DFT results

Q: What does r2SCAN give for Ga3ZnMg3Ge2 (P-62m, no. 189)?
A: The unscreened plasma energy of the conduction electrons is 5.63 eV, the lowest principal unscreened plasma frequency is 5.56 eV, the lowest plasmon frequency is 14.29 eV, the plasmonic quality factor −ε1/ε2 at 633 nm is 0.19, the total solar absorptance of an opaque surface is 33 % and the T_vis of a 10 nm film is 9 %.

Task: estimate the r2SCAN result for Cd3Ho (Cmcm, no. 63).
Answer: unscreened plasma energy of the conduction electrons 4.78 eV, lowest principal unscreened plasma frequency 4.05 eV, lowest plasmon frequency 10.58 eV, plasmonic quality factor −ε1/ε2 at 633 nm 0.52, total solar absorptance of an opaque surface 36 % and T_vis of a 10 nm film 29 %

Q: What does r2SCAN give for Bi3Au4Pd2 (C2/m, no. 12)?
A: The unscreened plasma energy of the conduction electrons is 5.51 eV, the lowest principal unscreened plasma frequency is 5.23 eV, the lowest plasmon frequency is 10.04 eV, the plasmonic quality factor −ε1/ε2 at 633 nm is 0.09, the total solar absorptance of an opaque surface is 33 % and the T_vis of a 10 nm film is 19 %.

Q: What does r2SCAN give for Ga8Cu4La (I4/mmm, no. 139)?
A: The unscreened plasma energy of the conduction electrons is 5.38 eV, the lowest principal unscreened plasma frequency is 5.27 eV, the lowest plasmon frequency is 14.25 eV, the plasmonic quality factor −ε1/ε2 at 633 nm is 0.52, the total solar absorptance of an opaque surface is 27 % and the T_vis of a 10 nm film is 13 %.

Task: estimate the r2SCAN+rVV10 result for Tc2La2Cl (P63/mmc, no. 194).
Answer: unscreened plasma energy of the conduction electrons 1.99 eV, lowest principal unscreened plasma frequency 0.49 eV, lowest plasmon frequency 11.13 eV, total solar absorptance of an opaque surface 52 %, T_vis of a 10 nm film 33 % and width of the energy range where the principal components of Re ε differ in sign 0.00 eV

Q: What does r2SCAN give for Nb3WMo2 (Imma)?
A: The unscreened plasma energy of the conduction electrons is 7.79 eV, the lowest principal unscreened plasma frequency is 7.34 eV, the lowest plasmon frequency is 11.67 eV, the plasmonic quality factor −ε1/ε2 at 633 nm is 0.20, the total solar absorptance of an opaque surface is 32 % and the T_vis of a 10 nm film is 21 %.

Task: estimate the r2SCAN result for BiPd5 (C2/m, no. 12).
Answer: unscreened plasma energy of the conduction electrons 3.90 eV, lowest principal unscreened plasma frequency 3.51 eV, plasmonic quality factor −ε1/ε2 at 633 nm 0.41, total solar absorptance of an opaque surface 34 %, T_vis of a 10 nm film 22 % and width of the energy range where the principal components of Re ε differ in sign 0.00 eV

Q: What does r2SCAN give for Pt4CuSe8 (F-43m, no. 216)?
A: The unscreened plasma energy of the conduction electrons is 2.68 eV, the lowest plasmon frequency is 0.70 eV, the photon-energy span of the clear window above the plasmon is 0.08 eV, the total solar absorptance of an opaque surface is 58 %, the T_vis of a 10 nm film is 26 % and the mean interband ε″ (800–2500 nm) is 5.5.

Task: estimate the r2SCAN result for AlAg3Ba4 (Pmm2, no. 25).
Answer: unscreened plasma energy of the conduction electrons 2.57 eV, lowest principal unscreened plasma frequency 1.36 eV, lowest plasmon frequency 7.98 eV, plasmonic quality factor −ε1/ε2 at 633 nm 0.69, total solar absorptance of an opaque surface 43 % and T_vis of a 10 nm film 49 %

Task: estimate the r2SCAN result for Ni3Al5 (C2/c).
Answer: unscreened plasma energy of the conduction electrons 4.51 eV, lowest principal unscreened plasma frequency 4.00 eV, lowest plasmon frequency 17.98 eV, plasmonic quality factor −ε1/ε2 at 633 nm 0.11, total solar absorptance of an opaque surface 39 % and T_vis of a 10 nm film 18 %

Task: estimate the r2SCAN+rVV10 result for PtNiTe4 (P2/m, no. 10).
Answer: unscreened plasma energy of the conduction electrons 4.07 eV, lowest principal unscreened plasma frequency 3.86 eV, lowest plasmon frequency 18.69 eV, plasmonic quality factor −ε1/ε2 at 633 nm 0.44, total solar absorptance of an opaque surface 35 % and T_vis of a 10 nm film 21 %

Task: estimate the r2SCAN result for AlRu2Sb (Fm-3m, no. 225).
Answer: unscreened plasma energy of the conduction electrons 3.60 eV, lowest plasmon frequency 20.60 eV, total solar absorptance of an opaque surface 49 %, T_vis of a 10 nm film 26 % and mean interband ε″ (800–2500 nm) 25